Simulation summary

DFT (PBEsol) gives diffusion of Si along the (11-21)[1-100] symmetric tilt GB in hcp Ru (remark: the same calculation in r2SCAN missed its lab check) a total activation energy for diffusion along [1-100] of 3.27 eV, a total activation energy for diffusion along [11-2-6] of 3.37 eV, an activation energy difference relative to bulk diffusion, along the easiest direction of -1.35 eV and a lowest grain-boundary diffusion activation energy relative to bulk, including the segregation energy of -2.12 eV.